Computed values

1. La2Cu (I4/mmm, #139): r2SCAN net magnetic moment μ 0.00 Bohr magnetons per atom
2. Cs7AuC58 (P2/m, #10): r2SCAN net magnetic moment μ 0.00 Bohr magnetons per atom
3. Ag2GeF6 (P-31m, #162): r2SCAN+D4 net magnetic moment μ 0.00 Bohr magnetons per atom
4. RbLiBe2F6 (P1): r2SCAN+rVV10 net magnetic moment μ 0.00 Bohr magnetons per atom
5. ordered Ta0.5Nb0.5 (Cmmm, #65): r2SCAN net magnetic moment μ 0.00 Bohr magnetons per atom
6. Cs2Ag2ZrTe4 (P42/mcm, #132): r2SCAN net magnetic moment μ 0.00 Bohr magnetons per atom
7. Hf(SO4)2·4H2O (Fddd): r2SCAN+rVV10 net magnetic moment μ 0.00 Bohr magnetons per atom
8. KNaAu2H6 (Cmme): r2SCAN net magnetic moment μ 0.00 Bohr magnetons per atom
9. CaPb5Sn2 (I4/mmm, #139): PBE net magnetic moment μ 0.00 Bohr magnetons per atom
10. AlBN2 (R-3m, #166): HSE06 net magnetic moment μ 0.00 Bohr magnetons per atom
11. PbBr4 (C2/m, #12): r2SCAN net magnetic moment μ 0.00 Bohr magnetons per atom
12. C54 TiSi2: r2SCAN net magnetic moment μ 0.00 Bohr magnetons per atom
13. K3BaMgSi (P-3m1, #164): r2SCAN (remark: the magnetic order is undecided) net magnetic moment μ 0.01 Bohr magnetons per atom
14. ZnCl2 (P42/nmc): r2SCAN+D4 net magnetic moment μ 0.00 Bohr magnetons per atom
15. YPd2In (Fm-3m): PBEsol net magnetic moment μ 0.00 Bohr magnetons per atom
16. Sc2Se3 (R3m): r2SCAN net magnetic moment μ 0.00 Bohr magnetons per atom
17. Pt2NiGe (I4/mcm, #140): PBE net magnetic moment μ 0.00 Bohr magnetons per atom
18. CsTl7 (R-3m, #166): r2SCAN net magnetic moment μ 0.00 Bohr magnetons per atom
19. gamma-MnO2 (C2/m, #12): HSE06 net magnetic moment μ 0.33 Bohr magnetons per atom
20. YbNiGa4 (Cmcm, #63): r2SCAN net magnetic moment μ 0.00 Bohr magnetons per atom
21. OsIr4PtBe4 (P4/mmm, #123): r2SCAN net magnetic moment μ 0.00 Bohr magnetons per atom
22. PtBr2 (Pnnm): r2SCAN+rVV10 net magnetic moment μ 0.00 Bohr magnetons per atom
23. beta-LiPb (Pm-3m): r2SCAN+rVV10 net magnetic moment μ 0.00 Bohr magnetons per atom
24. CHF (Amm2, #38): r2SCAN+D4 net magnetic moment μ 0.00 Bohr magnetons per atom
25. SrC4O4 (P4/m, #83): r2SCAN+rVV10 net magnetic moment μ 0.00 Bohr magnetons per atom
26. BaV3O6(AsO3)(TeO3) (P63, #173): PBEsol net magnetic moment μ 0.00 Bohr magnetons per atom
27. Ag2Te3 (C2, #5): r2SCAN+rVV10 net magnetic moment μ 0.00 Bohr magnetons per atom
28. NbVS4Br4 (C2): r2SCAN+rVV10 net magnetic moment μ 0.00 Bohr magnetons per atom
29. HfZrBCl2 (P3m1, #156): r2SCAN+rVV10 net magnetic moment μ 0.00 Bohr magnetons per atom
30. L12 Mg3Sn: r2SCAN net magnetic moment μ 0.00 Bohr magnetons per atom
31. Sc2Zn3Ge (R-3m, #166): PBEsol net magnetic moment μ 0.00 Bohr magnetons per atom
32. CsRbAu2Cd (Imm2, #44): r2SCAN net magnetic moment μ 0.00 Bohr magnetons per atom